Crystal & Symmetry & Case & Method & Quadrupole coupling eQVzz/h of ²⁵Mg [MHz] & Field-gradient asymmetry η & Net spin on the atom (in its Voronoi cell) [electrons] \\
\hline
MgO & Fm$\bar{3}$m & Li–N defect pair (Li$_\text{Mg}$–N$_\text{O}$), charge +3, spin 1/2, about Cs symmetry, nucleus: Mg with 6 O at 2.03 to 2.42 Å, 3.23 Å from the atom with the most spin, mean of 2 alike & hybrid DFT (HSE06) & 8.15 & 0.09 & 0.001 \\